antipolar orthorhombic (Pbca) Hf0.5Zr0.5O2 with Gd on 6.25% of the cation sites, Ge on 3.12% of the cation sites and compensating vacancies on 1.56% of the O sites, stress-free, one quasi-random Zr15Hf14Gd2GeO63 cell by r²SCAN+rVV10 (remark: not checked against measurements) => shortest edge of the pseudocubic cell 5.040 Å, middle edge of the pseudocubic cell 5.071 Å, longest edge of the pseudocubic cell 5.250 Å
tetragonal (P42/nmc) HfO2 with Sc on 6.25% of the cation sites and compensating vacancies on 1.56% of the O sites, clamped to the polar phase's (111) plane at +1% biaxial strain, in its own lowest orientation, one quasi-random Hf30Sc2O63 cell by PBEsol (remark: not checked against measurements; the tetragonal cell is distorted, and is tetragonal only on average) => shortest edge of the pseudocubic cell 5.044 Å, middle edge of the pseudocubic cell 5.099 Å, longest edge of the pseudocubic cell 5.149 Å
P42/nmc ZrO₂ containing 4.69% uncompensated V_O per O site, stress-free, Zr32O61 cell by r2SCAN (remark: not checked against measurements) => shortest edge of the pseudocubic cell 5.084 Å, middle edge of the pseudocubic cell 5.085 Å, longest edge of the pseudocubic cell 5.206 Å
tetragonal ZrO₂ (P42/nmc) whose cation sites are 6.25% Gd and 6.25% Ga and whose O sites are 3.12% vacant for charge compensation, stress-free, one quasi-random Zr28Gd2Ga2O62 cell by HSE06 (remark: not checked against measurements) => shortest edge of the pseudocubic cell 5.090 Å, middle edge of the pseudocubic cell 5.131 Å, longest edge of the pseudocubic cell 5.132 Å
cation-anion co-doped m-HfO₂ (P21/c), V on 3.12% of cation sites, N on 1.56% of anion sites, stress-free, one quasi-random Hf31VO63N cell by HSE06 (remark: not checked against measurements) => shortest edge of the pseudocubic cell 5.124 Å, middle edge of the pseudocubic cell 5.161 Å, longest edge of the pseudocubic cell 5.300 Å
charge-compensated Al-doped tetragonal Hf₀.₅Zr₀.₅O₂ (P42/nmc) with Al on 12.5% of cation sites and vacancies on 3.12% of O sites, clamped to the polar phase's (111) plane at 0% biaxial strain, in its own lowest orientation, one quasi-random Hf14Zr14Al4O62 cell by r²SCAN+rVV10 (remark: not checked against measurements; the tetragonal cell is distorted, and is tetragonal only on average) => shortest edge of the pseudocubic cell 5.024 Å, middle edge of the pseudocubic cell 5.061 Å, longest edge of the pseudocubic cell 5.167 Å
P21/c ZrO₂ with 6.25% of the cations replaced by Gd, charge-balanced by O vacancies at 1.56% site concentration, clamped to the polar phase's (001) plane at -1% biaxial strain, in its own lowest orientation, one quasi-random Zr30Gd2O63 cell by PBEsol (remark: not checked against measurements) => shortest edge of the pseudocubic cell 5.026 Å, middle edge of the pseudocubic cell 5.210 Å, longest edge of the pseudocubic cell 5.367 Å
Pbcn-phase HfO₂, clamped to the polar phase's (001) plane at -2% biaxial strain, in its own lowest orientation by PBEsol (remark: not checked against measurements) => shortest edge of the pseudocubic cell 4.917 Å, middle edge of the pseudocubic cell 5.124 Å, longest edge of the pseudocubic cell 5.734 Å